Simulation summary

According to ωB97X-D3(BJ), the reactant complex of the gas-phase protolysis Al(CH3CH(CH3)O)(CH3)2 + PH3 → Al(CH3)2(PH2) + CH3CH(CH3)OH (2S+1 = 1) has an Al–O distance (bond broken in the reaction) of 1.73 Å, a MBO(Al–O) for the bond broken during the reaction of 1.03, a H–P distance (bond broken in the reaction) of 1.41 Å, a MBO(H–P) for the bond broken during the reaction of 0.97, a distance between the Al and P atoms that become bonded in the reaction of 2.58 Å and a bond order (Mayer) of the Al–P bond formed on going from reactants to products of 0.39. According to ωB97X-D3(BJ), the pre-reactive complex for gas-phase ligand exchange between Hf(CH₃O)(CH₃)₃ and Al(CH₃)₃ to form Hf(CH₃)₄ and Al(CH₃O)(CH₃)₂ (2S+1 = 1) has a distance between the Al and O atoms that become bonded in the reaction of 4.01 Å and a bond order (Mayer) of the Al–O bond formed on going from reactants to products of 0.00. According to ωB97X-D3(BJ), the transition state of the gas-phase ligand exchange Rh(hfac)(CO)2 + AlH(CH3)2 → RhH(CO)2 + Al(hfac)(CH3)2 (singlet path, step 1 of 2; hfac: hexafluoroacetylacetonate) has a distance between the Al and O atoms that become bonded in the reaction of 2.62 Å and a bond order (Mayer) of the Al–O bond formed on going from reactants to products of 0.05.